bare, unpassivated (1̄11) surface of the monoclinic polymorph of ZrO₂, O atom (bonded to C; 5.3 Å above the adsorbate-free surface's top heavy atom) of intact adsorbed W(CO)6, coverage 0.75 per nm² | HSE06 ΔSCF on r2SCAN+rVV10 geometries (remark: its lab check passed, but had no case like this) | core-level O 1s binding energy (from the vacuum level of the adsorbate-free surface, calibrated to one measured line) 537.78 eV | core-level O 1s binding-energy shift (relative to the substrate's own line) 2.60 eV
VN (space group P6̄m2, #187), Bi incorporated on the vanadium sublattice, rich limits set by the pure elements or spontaneous vacancies, ignoring other compounds | PBEsol on r2SCAN geometries (remark: not checked against measurements) | solution energy (V-rich, Bi from bulk Bi) 9.50 eV | solution energy (N-rich, Bi from bulk Bi) 6.74 eV